Simulation summary

crystal, space group, case, method, remark, result
In2Bi3Sb, No. 187, -, r2SCAN, "doubtful: the k-mesh, or the interpolation on it, may be too coarse", a-axis lattice constant 5.701 Å; unit cell dimension c 6.503 Å; calculated density 8.876 g/cm^3; mean nearest-neighbour distance 3.238 Å; shortest Bi–neighbor distance in the first coordination shell 3.252 Å; maximum distance from Bi to its first-shell neighbors 3.680 Å
MnCoC2, No. 6, -, optPBE-vdW, -, net magnetic moment μ 0.6 μ_B/atom
HfZr2Ni4Ge4, Immm, +0.5% uniaxial strain along [100], vdW-DF2, -, density of electronic states g(E) within roughly 0.4 eV on either side of the Fermi level 0.445 states/eV per atom
Zn2SnSiO6, No. 146, -, SevenNet-l3i5 (machine-learned potential), -, "elastic modulus C44 88.59 GPa; Poisson's ratio (Voigt–Reuss–Hill average) 0.295; longitudinal wave velocity of the polycrystalline aggregate 7.271 km/s; speed of sound (shear waves, polycrystal) 3.919 km/s; elastic Debye temperature θD 600.4 K"
Mn4HgO5, No. 87, antiferromagnetic order between adjacent (001) planes, PBEsol+SOC, -, density of electronic states g(E) within roughly 0.4 eV on either side of the Fermi level 0.295 states/eV per atom; largest single-site spin moment (m_max) 4.264 μB; maximum magnitude of the site-projected orbital moment 0.002 μB
SiTe, No. 36, relaxed from Cmc2_1, LDA, -, theoretical minimum direct band gap 0.550 eV
Co2PtNi2Al5, P4mm, -, LDA, -, density of electronic states g(E) within roughly 0.2 eV on either side of the Fermi level 0.515 states/eV per atom
Ag2Au2Sn, No. 156, -, PET-MAD-S 1.6 (machine-learned potential), -, E_f 0.1 eV/atom